When a vacuum-separated ZrO₂ (100) slab containing 6 cation planes and constructed from the nonpolar orthorhombic structure (space group Pbcn) (Miller indices referred to a 5.0 × 5.6 × 5.2 Å cell, under +1.5% biaxial strain, clean surfaces) is calculated with r2SCAN+rVV10 (remark: not checked against measurements; the Pbcn crystal isn't quite a minimum), the mean Bader charge of the cations in cation layer 1, counted inward from the surface and averaged over the two faces is 2.57 e, the mean Bader charge of the cations in cation layer 2, counted inward from the surface and averaged over the two faces is 2.69 e and the mean Bader charge of the cations in cation layer 3, counted inward from the surface and averaged over the two faces is 2.69 e.
When an unsupported 8-cation-layer (101) slab cleaved from ferroelectric o-HfO₂ (Pca21) (polar axis c, positive face has 1 O swapped out for N and negative face gains an equal number of H⁺ per 36 Å² cell) is calculated with r2SCAN+rVV10 (remark: not checked against measurements), the cation Bader charge averaged over cation layer 1 (layer 1 at the positive polar face) is 2.52 e, the cation Bader charge averaged over cation layer 2 (layer 1 at the positive polar face) is 2.60 e, the cation Bader charge averaged over cation layer 3 (layer 1 at the positive polar face) is 2.64 e, the cation Bader charge averaged over cation layer 4 (layer 1 at the positive polar face) is 2.66 e, the cation Bader charge averaged over cation layer 5 (layer 1 at the positive polar face) is 2.66 e and the cation Bader charge averaged over cation layer 6 (layer 1 at the positive polar face) is 2.66 e.
When a free-standing (001) film of 2 cation layers cut from polar orthorhombic (Pca21) Hf0.5Zr0.5O2 (polar axis c, Hf and Zr in alternate planes, bare, faces named by its polarization as cut) is calculated with r2SCAN+rVV10 (remark: not checked against measurements; the film left that phase as it relaxed, and what it became depends on the search), the cation Bader charge averaged over cation layer 1 (layer 1 at the positive polar face) is 2.59 e and the cation Bader charge averaged over cation layer 2 (layer 1 at the positive polar face) is 2.59 e.